Relaxed structures from a DFT study of interstitial O near the interface of amorphous HfO2 on amorphous InGaZn4O7

They can include metastable forms and reference structures, such as a clean host or a free molecule. Learned potentials proposed many of the starting structures, and made any amorphous part.

A periodic cell (Ga22Hf80In22O315Zn88, charge +1, net moment 1 μB), relaxed in HSE06:
527
Lattice="11 11 0 -11 11 0 0 0 26.5684" pbc="T T T"
O -6.539 8.623 0.016
O 4.394 8.61 0.162
O 2.947 6.483 0.627
O -0.009 7.135 0.587
O 3.009 17.462 0.61
O -0.041 18.125 0.582
In 1.411 2.544 0.87
O -4.166 8.968 0.857
O -1.25 9.506 0.898
In 1.479 13.552 0.861
O -1.291 20.5 0.907
O 6.761 8.943 0.956
Zn 0.193 10.801 1.038
Zn 0.088 21.845 1.025
Zn -3.612 7.101 1.084
O -9.078 10.065 1.078
Zn -3.647 18.084 1.127
O -4.812 5.565 1.307
Zn -8.103 8.412 1.259
O -4.835 16.544 1.317
Zn -5.05 12.795 1.42
O 1.228 4.503 1.453
Zn 2.847 8.361 1.457
O 1.875 9.97 1.515
O -5.792 10.976 1.473
O 5.179 10.977 1.544
Zn 5.894 12.793 1.482
O 1.341 15.518 1.469
In -2.981 10.513 1.56
In 7.969 10.465 1.651
Zn 4.42 17.005 1.936
O -0.179 1.575 2.042
Zn 4.412 6.023 1.965
O -0.116 12.607 2.003
Zn -7.648 11.107 2.055
Zn -0.813 7.92 2.207
Zn 3.323 11.075 2.182
Zn -0.827 18.902 2.218
O -3.161 12.431 2.281
O 7.791 12.414 2.321
Zn -5.422 9.173 2.415
Zn 5.518 9.123 2.549
O -8.412 12.854 2.465
O 2.637 12.886 2.478
O 5.336 14.296 2.526
O -5.609 14.21 2.589
O -2.135 4.105 2.716
Zn -4.109 4.388 2.722
O -6.772 7.869 2.743
O -2.11 15.125 2.68
Zn -4.098 15.358 2.702
Ga -1.733 2.349 2.82
O -2.563 7.233 2.782
Ga -1.683 13.369 2.756
O -2.568 18.243 2.803
O 4.206 7.793 2.886
Zn 1.461 5.179 3.196
Zn 1.486 16.201 3.232
O -3.948 9.949 3.547
O 3.443 5.408 3.599
O 7.041 9.934 3.609
O 3.468 16.49 3.626
Zn 0.97 1.849 3.736
O 0.104 6.496 3.689
Zn 0.994 12.857 3.725
In -7.279 14.2 3.722
O 0.113 17.506 3.682
In 3.732 14.242 3.752
O -0.746 9.162 3.938
O -7.055 10.583 3.932
O -0.707 20.17 3.932
O 3.988 10.575 4.028
In -1.968 5.701 4.141
In -1.973 16.691 4.134
O 1.712 3.533 4.422
Zn -2.796 8.662 4.417
Zn -5.248 11.207 4.365
Zn 5.777 11.226 4.415
O 1.736 14.553 4.436
O -1.051 1.868 4.533
Zn 8.228 8.674 4.476
O -1.024 12.877 4.487
Ga 3.714 18.181 4.451
O -3.935 4.89 4.633
Ga 3.595 7.027 4.618
O 2.175 8.349 4.595
O -3.923 15.865 4.616
O 2.21 19.357 4.597
Zn -0.86 10.94 4.728
Ga 0.393 7.944 4.798
Zn 10.152 10.931 4.763
Ga 0.423 18.936 4.803
O -6.012 13.064 5.03
O 5.025 13.1 5.031
O -9.726 11.314 5.107
O 1.279 11.309 5.097
Ga 2.729 10.023 5.179
Ga -8.252 10.059 5.164
Zn -4.657 14.352 5.487
Zn 6.369 14.383 5.54
O -5.93 7.443 5.636
O -2.73 7.192 5.679
O 5.04 7.392 5.696
O -2.739 18.176 5.682
Zn 1.037 4.688 5.903
O -0.969 4.96 5.875
Zn 1.001 15.652 5.945
O -0.991 15.938 5.864
Zn -1.438 3.064 6.131
Zn -4.494 6.166 6.095
O -2.089 10.432 6.126
O 8.883 10.401 6.122
Zn -1.45 14.04 6.096
Zn -4.493 17.138 6.072
O 2.386 6.09 6.249
O -4.976 10.856 6.346
O 6.001 10.861 6.396
O 2.243 17.02 6.448
O 0.08 7.923 6.599
O 0.04 18.932 6.584
Ga 1.185 1.356 6.667
Ga 1.187 12.33 6.664
O -3.24 13.419 6.728
Zn -5.639 9.003 6.766
Zn 5.349 8.98 6.764
Zn -6.333 12.285 6.764
Zn 4.668 12.327 6.772
O 7.764 13.422 6.751
O 0.459 2.999 6.924
O 3.284 9.497 6.893
O -7.637 9.605 6.86
Ga -3.321 11.512 6.947
O 0.438 13.96 6.939
O -5.628 15.523 6.881
O 5.353 15.544 6.917
Ga 7.679 11.51 6.956
In -1.546 6.566 7.341
In -1.552 17.553 7.33
Zn -0.83 9.559 7.377
O 2.857 12.126 7.412
O -8.154 12.165 7.424
Zn -0.823 20.567 7.388
Zn 3.711 5.293 7.471
Zn 3.672 16.274 7.514
Zn 1.992 7.658 7.563
O 0.102 0.301 7.72
O 0.153 11.253 7.737
Zn 1.864 18.525 7.679
O -3.366 5.528 8.016
O -3.357 16.521 8.004
O -4.663 8.334 8.359
O 6.343 8.348 8.365
In -4.407 14.662 8.417
Ga -8.326 10.449 8.461
Ga 2.656 10.452 8.483
O -5.735 13.023 8.474
O 5.24 13.034 8.511
In 6.565 14.68 8.46
Zn 0.661 3.893 8.722
O -0.314 5.573 8.744
Zn 0.647 14.89 8.733
O -0.302 16.592 8.738
O 3.505 6.892 8.841
O -1.617 8.385 8.761
O -3.303 11.258 8.753
O 7.699 11.262 8.761
O -1.608 19.391 8.769
O 1.458 20.077 8.822
O 2.627 4.142 8.852
O 1.481 9.064 8.879
O 3.487 17.884 8.903
O 2.609 15.127 8.951
Zn 3.324 13.341 9.236
Zn -7.664 13.353 9.187
Ga 0.256 0.927 9.456
Zn -6.366 8.346 9.47
Zn 4.634 8.358 9.472
Ga 0.252 11.913 9.461
In -4.245 6.466 9.641
O -6.801 10.242 9.594
O 4.196 10.254 9.6
Zn 5.745 11.532 9.611
Zn -5.269 11.565 9.643
In -4.254 17.461 9.613
O -0.287 2.601 9.824
In -3.305 9.349 9.811
In 7.702 9.343 9.81
O -8.948 11.751 9.831
O 2.053 11.769 9.845
O -0.31 13.583 9.812
O -5.631 15.895 10.011
O 5.37 15.898 10.063
In -0.071 8.933 10.302
In -0.062 19.954 10.305
In 3.323 5.5 10.418
O -0.88 10.867 10.398
O 10.123 10.884 10.4
Zn -2.735 12.356 10.438
O -3.614 14.128 10.398
O 7.366 14.119 10.42
Ga -0.716 5.91 10.476
Zn 8.252 12.356 10.456
In 3.324 16.501 10.484
Ga -0.73 16.934 10.468
O -2.561 6.113 10.906
O -4.939 7.998 10.865
O 6.059 7.983 10.862
O -2.573 17.129 10.889
O -6.871 13.043 10.994
O 0.487 7.132 11.113
O -4.086 10.987 11.095
O 6.902 10.984 11.097
O 4.074 13.088 11.073
O 0.514 18.139 11.077
Zn -5.413 14.348 11.346
Zn 5.574 14.341 11.396
O -2.073 8.861 11.499
In -7.655 10.97 11.519
In 3.323 10.979 11.541
O -2.073 19.876 11.498
Zn -2.574 4.258 11.653
O -0.573 4.562 11.746
Zn -2.581 15.278 11.651
O -0.579 15.565 11.711
Zn -0.232 2.639 11.779
Zn -0.248 13.634 11.768
O -9.394 9.805 11.929
O 2.36 4.545 11.985
O 1.6 9.806 11.953
O 3.7 6.905 12.069
O 2.295 15.623 12.098
O 3.719 17.919 12.09
Zn 2.036 7.946 12.195
Zn 9.398 10.631 12.245
Zn 2.06 18.952 12.165
Zn -1.584 10.613 12.253
O -1.914 12.597 12.306
O 9.076 12.611 12.324
Zn -8.206 13.661 12.365
Zn 2.726 13.685 12.398
Zn -2.654 7.378 12.583
Ga 5.156 7.945 12.566
Ga -5.828 7.963 12.581
O 4.702 9.73 12.577
O -6.27 9.754 12.593
Zn -2.721 18.398 12.556
Zn -4.603 10.796 12.95
Zn 6.348 10.793 12.944
O 1.043 1.831 12.95
O 1.01 12.836 12.963
O -5.84 15.002 13.144
Zn 0.552 16.469 13.074
Zn 0.334 5.569 13.183
O 5.133 15.025 13.193
O -4.441 7.05 13.425
O 6.518 7.027 13.433
O -7.262 11.967 13.426
Zn 3.46 5.144 13.521
O 3.707 11.92 13.48
O -2.832 4.101 13.569
O -2.817 15.111 13.577
Zn 1.047 10.841 13.706
Zn -9.953 10.868 13.671
Zn 3.469 16.115 13.652
O 1.386 7.13 13.813
O -4.426 12.624 13.784
O 6.514 12.627 13.784
O 1.38 18.154 13.788
O -1.417 6.616 13.947
O -0.798 9.963 13.887
Ga -2.698 13.28 13.886
Ga 8.246 13.284 13.902
O -1.464 17.686 13.89
O -0.8 20.998 13.881
Zn -4.495 5.106 13.953
Zn -4.521 16.078 14.002
O -3.799 9.601 14.285
O 7.164 9.592 14.264
Zn -0.269 19.143 14.324
O 2.97 3.221 14.394
Zn -0.262 8.129 14.45
O 2.922 14.201 14.398
Zn 4.034 10.245 14.602
Zn -6.919 10.29 14.602
Hf -6.17 13.262 14.635
O -0.078 15.301 14.628
O -0.109 4.257 14.688
O -6.496 8.232 14.727
Hf 4.775 13.243 14.677
O 4.511 8.237 14.755
Hf 1.134 2.703 14.913
O 2.15 9.685 14.924
O -8.816 9.779 14.902
Hf 1.087 13.685 14.959
O 9.286 12.536 15.223
O -1.622 12.591 15.211
Hf 8.722 10.359 15.35
O 3.181 5.767 15.353
Hf -2.213 10.293 15.41
Hf -1.717 16.283 15.358
Hf 2.57 18.757 15.419
Hf -1.742 5.219 15.485
Hf 2.574 7.7 15.475
Hf -4.448 7.887 15.51
Hf 6.485 7.86 15.527
O 3.065 16.788 15.454
O -3.727 5.913 15.608
O -10.057 11.904 15.598
O 1.016 11.854 15.59
O -3.729 16.923 15.624
O -6.213 11.724 15.996
O 4.716 11.709 16.047
O -5.835 14.793 16.004
O 5.047 14.777 16.047
O -2.505 8.344 16.111
O -2.543 19.386 16.112
O -2.926 3.713 16.246
O 0.669 7.808 16.222
O 0.621 19.04 16.16
O -2.79 14.797 16.259
O -3.445 11.497 16.491
O 7.45 11.497 16.46
O -0.668 9.916 16.595
O -0.803 21.078 16.65
O 1.84 3.351 16.752
O 1.763 14.347 16.78
Hf -9.718 10.321 16.855
Hf 1.349 10.336 16.914
Hf 3.444 4.623 17.003
O -5.619 6.61 16.981
O 5.394 6.603 17.034
O -5.109 9.138 16.983
O 5.866 9.123 17.018
Hf 3.331 15.635 17.114
O -1.165 17.08 17.137
O -1.248 6.018 17.248
O -8.119 8.796 17.198
O 2.908 8.832 17.229
Hf -2.272 13.082 17.239
Hf -4.473 4.8 17.325
Hf 8.71 13.006 17.298
Hf -4.38 15.759 17.393
Hf -0.947 19.099 17.441
Hf -0.779 7.993 17.599
Hf -5.124 11.107 17.625
Hf 5.827 11.079 17.616
O -0.807 3.472 17.907
O -9.047 11.751 18.026
O 2.011 11.783 18.079
O -0.767 14.549 18.109
O 2.979 6.227 18.15
Hf -6.519 7.972 18.154
Hf 4.461 7.95 18.221
O -0.8 12.06 18.227
O 2.98 17.244 18.311
O -0.784 1.061 18.364
Hf 0.934 2.401 18.373
O -3.733 13.941 18.359
Hf 0.909 13.345 18.498
O -6.121 15.268 18.466
O 4.88 15.28 18.468
O 7.565 14.211 18.58
O -3.455 5.897 18.739
O 0.311 9.612 18.71
O 0.288 20.44 18.669
O -3.295 16.872 18.766
O -2.239 8.728 18.89
O 8.719 8.752 18.915
O -6.238 9.916 18.925
O -3.434 11.388 18.933
O 7.643 11.554 18.852
O 4.772 9.919 18.988
O 2.314 3.786 19.191
Hf -1.827 4.745 19.235
O 0.577 7.234 19.229
O -5.899 12.511 19.187
O 5.209 12.544 19.214
O 2.339 14.829 19.157
Hf -1.435 16.132 19.208
O 0.342 17.902 19.383
Hf -1.571 10.636 19.556
Hf 9.427 10.626 19.588
O -5.401 7.483 19.818
O 5.689 7.465 19.826
Hf 1.901 5.775 19.918
Hf -6.816 14.234 20.06
Hf 4.197 14.264 20.066
Hf 1.881 16.693 20.068
Hf -3.348 7.688 20.197
O -0.015 5.011 20.328
Hf 7.688 7.706 20.293
Hf -3.761 13.027 20.3
O 1.016 1.76 20.446
Hf 1.14 8.846 20.378
Hf 7.197 13.019 20.364
O -2.354 14.715 20.443
Hf 1.077 19.739 20.356
O 2.925 7.655 20.451
Hf -6.572 10.986 20.532
O 0.653 13.043 20.513
O 0.01 2.573 20.561
O -8.529 10.225 20.596
O 2.455 10.393 20.589
Hf 4.401 11.01 20.565
O 2.779 18.551 20.632
O -0.03 15.694 20.745
O -2.06 6.363 20.775
O -1.964 12.193 20.79
O -2.337 3.615 20.851
O 8.949 12.054 20.935
O -1.946 17.466 20.922
O 3.599 5.045 21.066
O -0.089 10.395 21.075
O -5.108 14.42 21.097
O 5.89 14.484 21.104
O -0.066 21.325 21.104
O 3.382 12.717 21.164
O 3.527 15.933 21.198
O 8.381 9.509 21.312
O -2.592 9.552 21.277
O -7.6 12.608 21.264
O -4.758 11.509 21.369
O 6.233 11.467 21.384
Hf 4.71 7.453 21.636
Hf -0.966 13.776 21.577
Hf -6.302 7.473 21.672
Hf 1.606 11.782 21.829
O -6.215 9.493 21.904
O 4.742 9.494 21.932
O -0.055 7.958 22.035
Hf -9.224 11.49 22.045
Hf -0.663 5.8 22.122
O -4.224 7.978 22.099
O 0.008 19.031 22.134
O 1.46 5.986 22.194
O 6.728 7.977 22.172
O 1.415 16.959 22.346
Hf -1.511 2.38 22.356
Hf -0.746 16.912 22.463
O -5.307 5.936 22.607
O 5.646 5.876 22.635
Hf -4.278 10.033 22.648
Hf 6.637 10.034 22.741
O -3.123 13.534 22.658
O 7.496 13.383 22.751
O 0.029 1.105 22.94
Hf -1.037 9.871 22.858
Hf -4.388 15.104 22.927
Hf -1.126 20.838 22.883
O -0.488 4 23.04
O 1.558 9.703 22.98
O -0.127 12.177 22.966
O 1.708 14.2 22.963
Hf 6.46 15.162 22.982
O 2.002 3.379 23.082
Hf 3.193 4.858 23.074
Hf 2.903 15.648 23.125
O -9.164 9.728 23.171
O -0.707 14.983 23.224
O -2.713 5.463 23.346
O 3.536 7.251 23.3
O -2.749 16.551 23.36
O 3.586 18.366 23.383
Hf 1.486 7.668 23.467
O -2.645 10.919 23.544
Hf 1.556 18.722 23.546
O 8.321 10.984 23.565
O 2.462 11.953 23.747
O -6.268 14.539 23.665
O 4.608 14.51 23.665
O -2.128 8.317 23.818
O -2.199 19.33 23.834
O -8.615 12.029 23.936
Hf -3.795 7.102 24.059
Hf -3.899 18.081 24.118
O -5.214 11.644 24.222
O 5.766 11.563 24.238
Hf 0.754 2.565 24.435
O -4.84 8.913 24.439
O -1.515 2.229 24.544
O 6.04 8.888 24.517
Hf 0.531 13.457 24.527
O -0.061 17.713 24.511
O 0.022 6.74 24.577
Hf -3.224 12.525 24.627
O -0.169 20.633 24.737
Zn -1.787 4.305 24.803
O 2.479 5.708 24.829
O -0.175 9.68 24.781
Hf 7.577 12.535 24.775
O 2.467 16.691 24.825
Hf 4.065 12.875 24.87
Hf -6.881 12.953 24.86
O -3.742 14.635 24.942
Zn -1.819 15.155 24.928
Hf 1.864 10.431 24.96
O 7.265 14.643 24.979
O -1.432 13.118 25.127
O -5.332 6.098 25.199
O 5.594 6.138 25.248
O 2.222 8.45 25.232
Hf -9.091 10.429 25.24
Hf -7.023 7.125 25.424
O 2.122 19.346 25.394
Hf 3.904 7.188 25.461
O 2.459 13.898 25.615
O 2.467 2.928 25.702
O -0.007 4.078 25.701
Hf -1.116 8.111 25.674
Hf -1.143 19.101 25.676
O 3.69 11.03 25.774
O -7.234 11.071 25.766
O 0.045 15.11 25.761
O -2.751 6.948 25.887
O -2.8 17.985 25.916
O 0.74 0.964 26.031
Hf -5.354 10.202 25.989
O 0.862 11.897 26.033
Hf 5.559 10.151 26.117
Zn -5.042 15.425 26.239
O 7.35 11.318 26.349
O -3.647 11.386 26.288
O 5.324 13.511 26.294
Zn 6.002 15.412 26.274
Hf 1.096 5.664 26.365
O -5.785 13.616 26.363
Hf 1.125 16.684 26.402
